DFT results

Compound & Space group & Case & Theory & Remark & Result \\
\hline
SnPt2S3Se3 & P3m1 & -0.8% biaxial strain in the (0001) plane & HSE06+D3 & - & calculated smallest direct gap 1.709 eV; hole mass (harmonic mean over directions) 1.468 m_e; energy relative to the unstrained cell 1.762 meV/atom; mean in-plane stress, positive in tension -1.575 GPa \\
PdSrS$_2$O & Cmcm & - & r2SCAN+D3(BJ)-ATM & - & volume 18.4 Å³/atom \\
ZrTe$_2$O$_6$ & P-3m1 & - & G0W0+BSE & - & binding energy of the lowest direct exciton 0.729 eV; energy of the lowest bright exciton 4.699 eV; refractive index at 589 nm with excitons 2.149 \\
AlIn$_6$Sb$_7$ & R3m & - & evGW@r2SCAN & doubtful: differences from other cells or methods may come from unequal k-meshes, smearings or other settings & calculated smallest direct gap 0.664 eV \\
FeSi-type CrSi & - & under uniaxial strain of -1.5% in the [110] direction & PBEsol & - & density of states within about 0.2 eV of the Fermi level 1.042 states/eV per atom; energy relative to the unstrained cell 2.954 meV/atom; uniaxial stress, positive in tension -5.270 GPa \\
Ga$_2$CdAu$_2$La & P-3m1 & - & TM & doubtful: the cell isn't fully relaxed & volume 20.5 Å³/atom \\
SrCaPb2S4 & Imma & - & MACE-MPA-0 (machine-learned potential) & without LO-TO splitting & highest zone-center phonon frequency 247 cm-1 \\
PbMnWO6 & P312 & spins up-down-up-down & PBEsol & - & mean distance to the nearest neighbour 1.966 Å \\
HgAg$_2$SiSeTe$_3$ & P1 & - & r2SCAN & - & volume 30.6 Å³/atom \\
GaMg & C2/m & under uniaxial strain of +1.6% in the [001] direction & LAK & doubtful: the cells may differ in a second way, such as a distortion that only some of them made, so their differences needn't come from the stated change & density of states within about 0.2 eV of the Fermi level 0.347 states/eV per atom; mean Fermi velocity 11.06 10⁵ m/s \\
Ge$_2$CdS$_2$Te & P-3m1 & - & PBEsol & - & hole mass (harmonic mean over directions) 0.434 m_e \\
HgZn$_5$Te$_6$ & P1 & - & Stillinger-Weber (force field) & doubtful: it relaxed to a cell whose proportions differ from the given one's by over 8% & bulk modulus 83 GPa \\